PBEsol gives a (11$\bar{2}$0)-oriented surface of trigonal Ru-Ag-Cu compound RuAgCu$_{2}$ [P3m1] (8.0 Å thin film) a WF of 4.4 eV.

HSE06 predicts that the (001) surface of Ti5Mo [P-1] (13.2 Å film) has a WF of 4.2 eV.

HSE06 gives the (11-20) surface of ScCuIn [P63/mmc] (6.7 Å film) (remark: doubtful) a near-Fermi-level density of states (DOS, window half-width ≈ 0.2 eV) of 0.604 states/eV per atom.

r2SCAN predicts that Ga incorporated on the Si sublattice (Ga$_\text{Si}$) in orthorhombic CGeSiSn [Pmc2$_{1}$] (1 out of 8) has a substitutional energy of 0.4 eV.

MACE-MPA-0+D3(BJ) (machine-learned potential) gives a (1 0 0)-oriented surface of orthorhombic As$_{3}$Ga$_{5}$NP [Imm2] (7.6 Å thin film) a surface energy γ of 0.7 J/m^2.

HSE06 gives the (110) surface of Sr2OsH6 [Fm-3m] (10.7 Å film) a CBM depth below vacuum of 1.8 eV.

HSE06 gives a (1 1 0)-oriented surface of orthorhombic copper oxide Cu$_{2}$O$_{3}$ [Fdd2] (14.9 Å thin film) an E$_{vac}$ − E$_{VBM}$ of 8.2 eV.

r2SCAN+D3(BJ)-ATM predicts that cubic calcium silver nitride Ca$_{6}$Ag$_{16}$N [Im$\bar{3}$m] has a near-Fermi-level density of states (DOS, window half-width ≈ 0.4 eV) of 0.353 states/eV per atom.

r2SCAN gives a (11$\bar{2}$0)-oriented surface of hexagonal calcium antimonide CaSb [P6$_{3}$/mmc] (14.2 Å thin film) (remark: doubtful) a WF of 3.8 eV.

r2SCAN+SOC gives the (11-20) surface of Pt3CuAl6 [P3m1] (8.4 Å film) (remark: doubtful: it includes the strain energy of another functional's geometry) a surface energy γ of 1.5 J/m^2.

DD-r2SCANH predicts that triclinic B$_{2}$Cd$_{3}$O$_{6}$ [P$\bar{1}$] has a theoretical widest gap in the density of states around E$_{F}$ of 4.749 eV and a theoretical highest occupied to lowest unoccupied eigenvalue gap of 4.749 eV.

HSE06 predicts that Mg incorporated on the In sublattice (Mg$_\text{In}$) in rhombohedral B$_{2}$FeInO$_{6}$ [R$\bar{3}$] (1 out of 7) (remark: not the ground state; doubtful: it includes the strain energy of another functional's geometry) has a substitutional energy of 0.3 eV.

SevenNet-l3i5 (machine-learned potential) predicts that a (1 1 0)-oriented surface of tetragonal scandium ruthenium silicide Sc$_{4}$Ru$_{3}$Si [P4/mmm] (6.9 Å thin film) has a surface energy γ of 1.3 J/m^2.

r2SCAN predicts that a neutral Rb vacancy defect (v$_\text{Rb}$) (12-fold site) in tetragonal rubidium manganese bromide Rb$_{3}$Mn$_{2}$Br$_{7}$ [I4/mmm] (vs. pure elements, 24 atoms/cell) (remark: not the ground state) has an E$_{form}$ of 4.3 eV.

PBEsol gives the (010) surface of Mn2HfWO8 [Cmmm] (10.5 Å film) (remark: not the ground state; doubtful: the gap is so narrow that the bands may be crossed or inverted) a theoretical bandgap of 0.0 eV.

HSE06 gives Mg2Cd2Te3Se [C2] a bulk elastic modulus of 41 GPa.

r2SCAN predicts that rhombohedral lanthanum nickel copper oxide La$_{2}$NiCuO$_{6}$ [R$\bar{3}$] has a volume of 11 Å^3/atom.

HSE06 gives As substituting for Mg in bridgmanite (MgSiO3) [Pnma] (1 in 8) a substitutional energy of 8.1 eV.

r2SCAN gives vanadium incorporated on the Ta sublattice (15-fold site) in orthorhombic Ta-Cr compound Ta$_{4}$Cr$_{3}$ [Cmmm] (1 out of 16) a near-Fermi-level density of states (DOS, window half-width ≈ 0.4 eV) of 0.793 states/eV per atom.

r2SCAN gives a (10$\bar{1}$0)-oriented surface of hexagonal tin arsenide SnAs [P6$_{3}$/mmc] (13.7 Å thin film) a mean nearest-neighbour (NN) spacing of 2.839 Å, a film thickness t from the outermost nuclear positions of 12.70 Å and a minimum interatomic distance of 2.765 Å.

optB88-vdW gives As substituting for S (site 2 of 3) in Hf3Ta2S3Se7 [P3m1] (1 in 9) a near-Fermi-level density of states (DOS, window half-width ≈ 0.4 eV) of 0.362 states/eV per atom.

r2SCAN+D3(BJ) gives an atomically thin sheet of rhombohedral zirconium vanadium sulfide Zr$_{3}$VS$_{8}$ [R$\bar{3}$m] (1 monolayer) a WF of 6.3 eV.

PBEsol predicts that trigonal radium iridium platinum oxide RaIrPtO$_{6}$ [P312] has a magnetization M of 0.1 μB per atom.

r2SCAN predicts that a (1 1 0)-oriented surface of cubic Hf-Ir-Zn compound HfIr$_{2}$Zn [Fm$\bar{3}$m] (6.6 Å thin film) has a WF of 4.6 eV.